[DFT (PBE)] Hf3O8Si in C2/m, (010) in-plane biaxial strain of +1%: a-axis length = 9.378 Å, b-axis lattice constant = 6.192 Å, c = 4.792 Å, calculated density = 8.253 g/cm³, mean nearest-neighbor separation = 1.934 Å, shortest O–neighbor distance in the first coordination shell = 1.829 Å
[DFT (PBEsol)] Ni3Si (trinickel silicide) in Pm-3m: a-axis length = 3.461 Å, calculated density = 8.178 g/cm³, mean nearest-neighbor separation = 2.447 Å, shortest Si–neighbor distance in the first coordination shell = 2.447 Å, maximum first-shell bond length around silicon = 2.447 Å; vs experiment: a = 3.5 Å (L1_2), density 7.87 g/cm³
[DFT (r2SCAN)] ordered Ga0.4Al0.6Sb in Imm2, (100) in-plane biaxial strain of -1.5%: a-axis length = 4.403 Å, b-axis lattice constant = 21.46 Å, c = 6.066 Å, calculated density = 4.803 g/cm³, mean nearest-neighbor separation = 2.638 Å, shortest Ga–neighbor distance in the first coordination shell = 2.629 Å
[DFT (r2SCAN)] Cu3Sb4V2 in P6_3/mmc: a-axis length = 8.520 Å, c = 5.258 Å, calculated density = 7.833 g/cm³, mean nearest-neighbor separation = 2.622 Å, shortest Cu–neighbor distance in the first coordination shell = 2.629 Å, maximum first-shell bond length around copper = 2.860 Å
[DFT (PBE)] GeO6Si2 in C2, uniaxially strained by +0.5% along [010]: a-axis length = 8.802 Å, b-axis lattice constant = 5.029 Å, c = 5.572 Å, calculated density = 3.027 g/cm³, mean nearest-neighbor separation = 1.645 Å, shortest O–neighbor distance in the first coordination shell = 1.627 Å
[PBE+U] LiCrSi2O6 in C2/c: a-axis length = 9.703 Å, b-axis lattice constant = 8.754 Å, c = 5.352 Å, conventional unit cell angle β = 110.5 °
[DFT (LDA)] Ag6InSn in P4/mmm, (001) in-plane biaxial strain of +3%: a-axis length = 5.960 Å, c = 3.947 Å, calculated density = 10.43 g/cm³, mean nearest-neighbor separation = 2.880 Å, shortest Sn–neighbor distance in the first coordination shell = 2.902 Å, maximum first-shell bond length around tin = 2.980 Å
[DFT (PBEsol)] ordered W0.5Mo0.5O3 in I4/mmm: a-axis length = 5.369 Å, c = 15.22 Å, calculated density = 5.689 g/cm³, mean nearest-neighbor separation = 1.876 Å, shortest O–neighbor distance in the first coordination shell = 1.856 Å, maximum first-shell bond length around oxygen = 1.956 Å
[DFT (PBE)] dhcp Al in P63/mmc: a-axis length = 2.856 Å, c = 9.388 Å, calculated density = 2.702 g/cm³, mean nearest-neighbor separation = 2.856 Å; vs experiment: Al (cubic, Fm-3m): density 2.7 g/cm³ (293 K)
[DFT (LDA)] ordered Sn0.375Si0.625 in Cm, uniaxially strained by -3.6% along [100]: a-axis length = 25.89 Å, b-axis lattice constant = 4.089 Å, c = 7.233 Å, calculated density = 4.322 g/cm³, mean nearest-neighbor separation = 2.432 Å, shortest Sn–neighbor distance in the first coordination shell = 2.500 Å
[PBE+U] Ba2FeB2O6 in P21/c: a-axis length = 6.078 Å, b-axis lattice constant = 9.169 Å, c = 6.461 Å, conventional unit cell angle β = 116.6 °
[DFT (PBEsol)] Ni2Pd in Immm: a-axis length = 2.605 Å, b-axis lattice constant = 3.523 Å, c = 7.776 Å, calculated density = 10.42 g/cm³, mean nearest-neighbor separation = 2.513 Å, shortest Pd–neighbor distance in the first coordination shell = 2.544 Å
[PBE+D3(BJ)] ordered SnS0.5Se1.5 in P-3m1, uniaxially strained by +1% along [1-100]: a-axis length = 3.824 Å, c = 23.71 Å, calculated density = 5.635 g/cm³, mean nearest-neighbor separation = 2.686 Å, shortest Se–neighbor distance in the first coordination shell = 2.715 Å, maximum first-shell bond length around selenium = 2.731 Å
[DFT (PBEsol)] FeLaNi4 in P-6m2: a-axis length = 4.956 Å, c = 3.915 Å, calculated density = 8.564 g/cm³, mean nearest-neighbor separation = 2.497 Å, shortest Fe–neighbor distance in the first coordination shell = 2.425 Å, maximum first-shell bond length around iron = 2.425 Å
[DFT (PBEsol)] FeHS2 in P-1, P = 6 GPa: a-axis length = 5.280 Å, b-axis lattice constant = 5.334 Å, c = 7.723 Å, calculated density = 4.204 g/cm³, mean nearest-neighbor separation = 1.844 Å, average S-site bond length (first coordination sphere) = 2.043 Å
[DFT (PBEsol)] wurtzite cadmium selenide in P6_3mc, uniaxially strained by +3% along [0001]: a-axis length = 4.256 Å, c = 7.223 Å, calculated density = 5.610 g/cm³, mean nearest-neighbor separation = 2.636 Å, shortest Se–neighbor distance in the first coordination shell = 2.636 Å, maximum first-shell bond length around selenium = 2.657 Å; vs experiment: unstrained CdSe (P63mc): a = 6.05 Å; unstrained CdSe (cadmoselite, P63mc): density 5.6738 g/cm³ (X-ray density)